r2SCAN+rVV10 predicts that monolayer MoTeS stacked on monolayer PtSeTe (remark: unreliable, as it has next to no gap) has a binding energy per unit area of 16.7 meV/Å^2, a separation between the two sheets of 3.49 Å and an interfacial dipole shift of 0.259 eV.